First-principles data

a-In–Ga–Zn–O with cation ratio In:Ga:Zn = 2:1:3, In atom (bonded to 5 O; 2.58 Å from the defect) at an O vacancy (charge +2; the missing O was bonded to 2 In and 2 Zn; nearest metals Zn at 1.8 Å, In at 2.6 Å, Zn at 2.6 Å, In at 2.7 Å and In at 3.4 Å)
functional: LAK on r2SCAN geometries
remark: such values missed their lab check, which had only other elements; a learned potential made the glass; includes a lasting rearrangement of the glass
C_Q (e²qQ/h) of ¹¹⁵In: 276 MHz

amorphous InGaZnO4 of low density (5.24 g/cm³), In atom (with a share of the trapped electrons; neighbours O at 2.10, 2.19, 2.34 and 2.63 Å; nearest metal Zn at 2.86 Å; 2.0 Å from the defect) at an O vacancy with one H 3.1 Å away (charge -1; as H on metal; the missing O was bonded to 1 In, 2 Ga and 1 Zn; the metals nearest to the vacant site are Zn at 1.6 Å, In at 2.0 Å, Ga at 2.3 Å, In at 3.2 Å and Ga at 3.4 Å)
functional: r²SCAN
remark: not checked against measurements; a learned potential made the glass; it may ionize in a larger cell; metals trap two of the electrons, and in HSE06 such forms are almost never as stable as charge +1; without the cell's charged background, about 0.2 eV higher per unit of positive charge; with the core hole its sign may differ
In 1s XPS binding energy shift (initial-state approximation) referenced to the mean of all In sites in the defect-free film: -0.25 eV
defect-induced initial-state shift in the In 1s binding energy of the same atom: -0.22 eV

GeCl3 + GeH3Cl abstraction channel of the gas-phase GeCl4 + GeH3 reaction
functional: CCSD(T)//ωB97X-D3(BJ)
remark: the same calculation in ωB97M-V missed its lab check on activation energies; its basis overbinds saddles with such heavy atoms, so the barrier is probably too low
enthalpy of the doublet transition state relative to the separated reactants at 298 K: 37.0 kJ mol⁻¹

gaseous Sc(SiCl3)Cp2
functional: ωB97X-D3(BJ)
magnitude of the dipole moment: 4.21 D